{"compound": "Sc₃CuAl₃Si₂", "space_group": "No. 189", "system": "(202̄1) slab", "method": "DFT (r2SCAN)", "work function [eV]": 4.16}
{"compound": "hexagonal Sb₂Te", "space_group": "No. 164", "system": "(011̄3) slab", "method": "r²SCAN+rVV10", "work function [eV]": 4.36}
{"compound": "In₃Te₂Se₂", "space_group": "No. 166", "system": "(0001) slab", "method": "r²SCAN+rVV10", "work function [eV]": 5.00}
{"compound": "Sr₂CuMnO₃S", "space_group": "No. 129", "system": "(203) slab", "method": "DFT (r2SCAN)", "work function [eV]": 3.58}
{"compound": "Ru₂GeP", "space_group": "No. 14", "system": "(011) slab", "method": "DFT (r2SCAN)", "work function [eV]": 5.08}
{"compound": "Ni2NbGa", "space_group": "P63/mmc", "system": "(11-21) surface", "method": "DFT (r2SCAN)", "work function [eV]": 4.48}
{"compound": "Ag₅Au₅Zn₂", "space_group": "No. 12", "system": "(313̄) slab", "method": "DFT (r2SCAN)", "work function [eV]": 4.71}
{"compound": "Er3InN", "space_group": "Pm-3m", "system": "(211) surface", "method": "DFT (r2SCAN)", "work function [eV]": 2.95}
{"compound": "Pr3In2Sn3", "space_group": "Cmcm", "system": "(111) surface", "method": "DFT (r2SCAN)", "work function [eV]": 4.02}
{"compound": "CoGe₂", "space_group": "No. 225", "system": "(110) slab, no spin", "method": "DFT (r2SCAN)", "work function [eV]": 4.78}
{"compound": "Sc₃Hf₂Sb₃", "space_group": "No. 193", "system": "(101̄0) slab", "method": "r²SCAN+rVV10", "work function [eV]": 4.19}
{"compound": "Sc₆MnBi₂", "space_group": "No. 189", "system": "(101̄0) slab", "method": "DFT (r2SCAN)", "work function [eV]": 3.44}
{"compound": "Pd₂Al", "space_group": "No. 62", "system": "(001) slab", "method": "DFT (r2SCAN)", "work function [eV]": 4.56}
{"compound": "Ba₃Cd₂Bi₂Sb₂", "space_group": "No. 12", "system": "(401) slab", "method": "r²SCAN+rVV10", "work function [eV]": 3.79}
{"compound": "V₂P", "space_group": "No. 62", "system": "(112) slab", "method": "DFT (r2SCAN)", "work function [eV]": 4.23}
{"compound": "tetragonal Mn2B", "space_group": "I4/mcm", "system": "(310) surface", "method": "DFT (r2SCAN)", "work function [eV]": 4.23}